DFT results

[HSE06] YMoSn (space group P4/nmm): formation energy = -0.28 eV per atom
[r2SCAN] Zn2PN3 (space group Cmc21), +1% uniaxial strain along [100]: total energy per atom referenced to zero strain = 0.907 meV atom⁻¹, σ (uniaxial, tension positive) = 2.791 GPa